| Formula | System | Functional | Remark | Result |
|---|---|---|---|---|
| the gas-phase reaction MoCp2 + SiH3OH → MoH(OSiH3)Cp2 | second reactant: a molecular model of a lone silanol, in its smallest model; surface modeled: silica | transition-state theory with Eckart tunneling on ωB97M-V//ωB97X-D3(BJ) | not checked against measurements; needs a change of spin, so may be far slower | log10 k (k in cm³ molecule⁻¹ s⁻¹, 100 °C, singlet path, high-pressure limit) -21.4; log10 k (k in cm³ molecule⁻¹ s⁻¹, 200 °C, singlet path, high-pressure limit) -20.2; log10 k (k in cm³ molecule⁻¹ s⁻¹, 300 °C, singlet path, high-pressure limit) -19.4; log10 k (k in cm³ molecule⁻¹ s⁻¹, 400 °C, singlet path, high-pressure limit) -18.8 |
| gas-phase oxidative addition Ir(MeCp) + CH3OH → IrH(CH3O)(MeCp) | - | transition-state theory with Eckart tunneling on PBE0-D3(BJ)//ωB97X-D3(BJ) | the same calculation in ωB97M-V missed its lab check on rates; needs a change of spin, so may be far slower; overstated, as the saddle lies below the reactants; may be far slower at low pressure; strong spin-orbit coupling is left out | log10 k (k in cm³ molecule⁻¹ s⁻¹, 100 °C, singlet path, high-pressure limit) -9.4; log10 k (k in cm³ molecule⁻¹ s⁻¹, 200 °C, singlet path, high-pressure limit) -9.4; log10 k (k in cm³ molecule⁻¹ s⁻¹, 300 °C, singlet path, high-pressure limit) -9.5; log10 k (k in cm³ molecule⁻¹ s⁻¹, 400 °C, singlet path, high-pressure limit) -10.1 |
| the gas-phase silylation Ir(acac)(cod) + Si2H6 → Ir(SiH3)(cod) + SiH3OC(CH3)(CHC(CH3)(O)) | acac: acetylacetonate, cod: 1,5-cyclooctadiene | transition-state theory with Eckart tunneling on r2SCAN-D4//ωB97X-D3(BJ) | not checked against measurements; a far lower saddle may exist | decadic logarithm of the reaction rate constant in cm³ per molecule per second at 100 °C in the high-pressure limit -25.6; decadic logarithm of the reaction rate constant in cm³ per molecule per second at 200 °C in the high-pressure limit -21.8; decadic logarithm of the reaction rate constant in cm³ per molecule per second at 300 °C in the high-pressure limit -20.0; decadic logarithm of the reaction rate constant in cm³ per molecule per second at 400 °C in the high-pressure limit -19.2 |
| gas-phase abstraction Ru(C2H5)Cp(CO)2 + CH3 → Ru(CH3CH)Cp(CO)2 + CH4 | - | transition-state theory with Eckart tunneling on r2SCAN-D4//ωB97X-D3(BJ) | not checked against measurements | decadic logarithm of the reaction rate constant in cm³ per molecule per second at 100 °C in the high-pressure limit -15.7; decadic logarithm of the reaction rate constant in cm³ per molecule per second at 200 °C in the high-pressure limit -15.2; decadic logarithm of the reaction rate constant in cm³ per molecule per second at 300 °C in the high-pressure limit -14.9; decadic logarithm of the reaction rate constant in cm³ per molecule per second at 400 °C in the high-pressure limit -14.6 |